At the mBJ level, half-Heusler lithium zinc phosphide (+2% biaxial strain in the (001) plane) shows a reciprocal of the direction-averaged inverse hole effective mass of 0.304 m₀.
At the optB88-vdW level, HfSnS4 (space group P-3m1, no. 164) shows a bulk modulus B_0 of 39 GPa.
At the MACE-MPA-0 (machine-learned potential) level, RbTe2O6 (space group Fd-3m) shows a lowest Γ-point phonon frequency excluding acoustic modes (imaginary reported as negative) of 38.76 cm^-1.
According to DFT (PBE), MnFe2Pd2Ni7 (space group Pmm2, no. 25) (-0.8% uniaxial strain along [010]) has a V/N of 12.0 Å^3/atom.
According to PET-OMat-S (machine-learned potential), WTeO6 (space group I4/m) has a V/N of 13.6 Å^3/atom.
According to DFT (PBE), AgAlSSe (space group Cc, no. 9) (+1.5% biaxial strain in the (010) plane) has a maximum first-shell bond length around silver of 2.709 angstrom and a strain perpendicular to the (010) plane of -1.341 %.
According to DFT (PBE), a two-dimensional crystal of Bi2Se2Te (-1.5% biaxial strain in its plane) has an avg. NN distance r_NN of 2.955 angstrom, a z_max − z_min of the atomic positions of 7.426 angstrom, a shortest bond length from Te to its first coordination sphere of 3.254 angstrom and a maximum first-shell bond length around tellurium of 3.254 angstrom.
At the DFT (PBE) level, a two-dimensional crystal of FeTaSe4 (+2.4% uniaxial strain along a shortest lattice vector) shows a lowest Γ-point phonon frequency excluding acoustic modes (imaginary reported as negative) of 103.5 cm^-1.
At the DFT (PBEsol) level, Ru2Ir2Co (space group R3m, no. 160) (+4.5% uniaxial strain along [0001], other dimensions held) shows an avg. NN distance r_NN of 2.650 angstrom, a shortest bond length from Co to its first coordination sphere of 2.631 angstrom and a maximum first-shell bond length around cobalt of 2.695 angstrom.
At the DFT (PBEsol) level, ordered Hf0.25Zr0.25Ti0.5O2 (space group Pmm2, no. 25) (remark: without LO-TO splitting) shows a highest-frequency Γ mode without LO–TO splitting of 685 cm^-1.
According to PET-MAD-S 1.6 (machine-learned potential), TaW2Mo (space group Pmmm, no. 47) (remark: without LO-TO splitting) has a highest-frequency Γ mode without LO–TO splitting of 223 cm^-1.
According to DFT (PBEsol), FePtNi2 (space group Pmmm, no. 47) (+2.4% biaxial strain in the (001) plane) has a net magnetic moment μ of 1.09 μB per atom.